First-principles data

Compound; Symmetry; Functional; Result
PbCm2Br2; No. 164; r²SCAN+rVV10; Cm spin moment magnitude (with SOC) 6.69 Bohr magnetons
(H3O)2UF6; No. 12; r²SCAN+rVV10; "absolute value of the spin moment μ_S at the U site (SOC included) 1.56 Bohr magnetons; total spin mag. moment incl. SO coupling 1.90 μB per formula unit"
CsAuCmTe3; No. 63; r²SCAN+rVV10; Cm spin moment magnitude (with SOC) 6.62 Bohr magnetons
La3Fe4CmO12; No. 6; r²SCAN+U; "absolute value of the spin moment μ_S at the Fe site (SOC included) 3.92 Bohr magnetons; Cm spin moment magnitude (with SOC) 6.23 Bohr magnetons; total spin mag. moment incl. SO coupling 6.83 μB per formula unit"
Sc2HfIn; No. 11; DFT-r2SCAN; "absolute value of the spin moment μ_S at the Hf site (SOC included) 0.35 Bohr magnetons; total spin mag. moment incl. SO coupling 1.07 μB per formula unit"
Pu3O5N; No. 15; r²SCAN+U; "absolute value of the spin moment μ_S at the N site (SOC included) 0.42 Bohr magnetons; total spin mag. moment incl. SO coupling 10.59 μB per formula unit"
GaAl2SnSe6; No. 15; r²SCAN+rVV10; absolute value of the spin moment μ_S at the Sn site (SOC included) 0.16 Bohr magnetons
V4FePt5; No. 123; DFT-r2SCAN; absolute value of the spin moment μ_S at the Fe site (SOC included) 3.26 Bohr magnetons
FeSnSbO6; No. 102; r²SCAN+U; absolute value of the spin moment μ_S at the Fe site (SOC included) 4.05 Bohr magnetons
Cr4AuGaC2; No. 187; DFT-r2SCAN; "absolute value of the spin moment μ_S at the Cr site (SOC included) 1.94 Bohr magnetons; total spin mag. moment incl. SO coupling 0.32 μB per formula unit"
Fe4RhAu; No. 216; DFT-r2SCAN; "absolute value of the spin moment μ_S at the Fe site (SOC included) 2.89 Bohr magnetons; absolute value of the spin moment μ_S at the Rh site (SOC included) 0.77 Bohr magnetons; total spin mag. moment incl. SO coupling 12.04 μB per formula unit"
RbNpF5; No. 15; r²SCAN+U; absolute value of the spin moment μ_S at the Np site (SOC included) 2.40 Bohr magnetons
Ba3Pd2PaO9; No. 164; DFT-r2SCAN; absolute value of the spin moment μ_S at the Pd site (SOC included) 0.29 Bohr magnetons
RhPt12Sb3; P4/mmm; DFT-r2SCAN; "absolute value of the spin moment μ_S at the Rh site (SOC included) 0.42 Bohr magnetons; total spin mag. moment incl. SO coupling 0.68 μB per formula unit"
Ba4Ta3VO12; No. 229; r²SCAN+U; "absolute value of the spin moment μ_S at the V site (SOC included) 2.03 Bohr magnetons; total spin mag. moment incl. SO coupling 2.05 μB per formula unit"
NaCmTe2; R-3m; r²SCAN+rVV10; Cm spin moment magnitude (with SOC) 6.68 Bohr magnetons